According to GGA-PBEsol, monoclinic Be2SSe2Te3Zn4 in Cm, No. 8 has a calculated band gap of 1.1 eV. At the HSE level, cubic Ca2CdSi in Fm-3m, No. 225 shows a volume of 25 Å³ per atom. According to HLE17, YTlS2 in R-3m (on the lattice of YTlSe2) has a calculated band gap of 2.4 eV. According to r²SCAN, tetragonal AlCoPtTi in I-4m2, No. 119 (remark: without LO-TO splitting) has a top optical phonon of 365 cm⁻¹. According to LDA, cubic CoFeGaV in F-43m, No. 216 (+1.6% biaxial strain in the (001) plane, other dimensions held) has a calculated band gap of 0.0 eV. According to GW (G₀W₀@r²SCAN), rhombohedral MgS (magnesium sulphide) in R3m, No. 160 has a calculated smallest direct gap of 5.454 eV. At the PET-OMat-S (machine-learned potential) level, tetragonal CdHfRu2 in P4/mmm, No. 123 shows a volume of 17 Å³ per atom. According to PET-MAD-S 1.6 (machine-learned potential), triclinic AlNbW10 in P-1, No. 2 has an energy of formation of 0.0 eV per atom. At the r²SCAN level, trigonal CSiSn2 in P3m1, No. 156 (+2% uniaxial strain along [0001], other dimensions held) (remark: doubtful) shows a mean Fermi velocity of 3.549 10⁵ m/s. According to r²SCAN-L, trigonal NbPt3Se2Te6 in P3m1, No. 156 (remark: doubtful: it includes the strain energy of another functional's geometry) has an energy of formation of -0.2 eV per atom. According to rev-vdW-DF2, tetragonal HfO8TiZr2 in P-42m, No. 111 (remark: doubtful: it includes the strain energy of another functional's geometry) has an energy of formation of -3.6 eV per atom. At the HSE level, rhombohedral AsGa3P3Sb in R3m, No. 160 shows a calculated band gap of 0.0 eV. At the r²SCAN level, tetragonal CdK2S4Sn in I-4, No. 82 (at 1 GPa) shows a calculated smallest direct gap of 2.365 eV. According to r²SCAN, rhombohedral Ac2H4S in R-3m, No. 166 has a lattice constant a of 4.199 Å, a lattice constant c of 22.91 Å, a density of 6.979 g/cm³ and a mean distance to the nearest neighbour of 2.557 Å. At the r²SCAN0 level, Cs3RbSe2 in P-4m2 shows a calculated smallest direct gap of 3.428 eV. At the r²SCAN level, Ti3Pt3Sn2Si in P3m1 shows a mean electron mass of 0.63 electron masses.